Simulation summary

LAK on r²SCAN geometries run on low-density amorphous InGaZnO4 (5.24 g/cm³), O atom (bonded to 1 In, 1 Ga and 1 Zn; 3.32 Å from the defect) at an O vacancy (charge +2; the missing O was bonded to 1 In, 1 Ga and 1 Zn; nearest metals In at 2.2 Å, Zn at 2.7 Å, Ga at 2.8 Å, Zn at 3.0 Å and Zn at 3.2 Å) (remark: such values missed their lab check; a learned potential made the glass) finished: quadrupole coupling C_Q of ¹⁷O = 4.28 MHz